DFT results

We ran r2SCAN on a BeFe2(211) slab in I4/mcm, #140 and found that its surface energy σ is 2.56 J/m².
When CaV3O8 in Cm is calculated with r2SCAN (remark: the magnetic order is undecided), the maximum magnetic moment on an individual atom is 0.58 Bohr magnetons, the saturation magnetisation μ_0M_s is 0.08 T and the magnetic energy difference ΔE = E_other − E_FM (lowest-energy other order) is 0.0 meV per magnetic atom.
We ran r2SCAN on a Zr5MgN6(10-1) slab in C2/m, #12 and found that its electron work function is 1.96 eV.
We ran r2SCAN on a PdTiSi(001) slab in Pnma, #62 and found that its electron work function is 4.25 eV.
We ran HSE06 on Na4OCl2 in I4/mmm and found that its calculated smallest direct gap is 3.59 eV.
We ran r2SCAN on a MoW3(111) slab in Fm-3m, #225 and found that its surface energy σ is 3.63 J/m².
When NbRuO4 in C2/m, #12 (double counting: following, bands: pbesol, kelvin: 600) is calculated with PBEsol+DMFT at 600 K, paramagnetic, the DMFT gap in the paramagnetic phase is 0.0 eV, the DFT+DMFT mass enhancement factor is 2.32, the DMFT Sommerfeld coefficient per mole of formula units is 26.8 mJ/(mol K²), the local magnetic moment at long times in dynamical mean-field theory is 0.68 Bohr magnetons and the DMFT instantaneous local magnetic moment is 1.398 Bohr magnetons.
We ran r2SCAN on η-Ni2Ti4O and found that its enthalpy of formation is -1.15 eV atom⁻¹.
When a RuLiRb2H6(11-20) slab in P-3m1, #164 is calculated with r2SCAN, the surface energy σ is 0.25 J/m².
We ran r2SCAN on AlCrB in Cmcm, #63 and found that its mean atomic volume is 10.1 A^3/atom.
When Cu2Y2O5 in Pnma, #62 is calculated with r2SCAN+U, the mass density is 5.16 g/cm^3 and the energy above the convex hull of competing phases is 49 meV per atom.
We ran r2SCAN on Th4Ge3N2 in I4/mmm and found that its enthalpy of formation is -1.13 eV atom⁻¹.
When Gd4CaO7 in P-1, #2 is calculated with r2SCAN, the shear modulus is 51 GPa and the E-modulus is 136 GPa.
When Ru2WMg in Fm-3m, #225 is calculated with r2SCAN, the mass density is 11.74 g/cm^3, the energy above the convex hull of competing phases is -95 meV per atom, the E_coh per atom is 5.74 eV atom⁻¹ and the DOS at E_F is 0.10 per eV per atom.
We ran r2SCAN on Zr3TiFe8 in R3m and found that its shear modulus is 85 GPa and its E-modulus is 212 GPa.
We ran r2SCAN on AgZr2Mg in P4mm, #99 and found that its shear modulus is 37 GPa and its E-modulus is 97 GPa.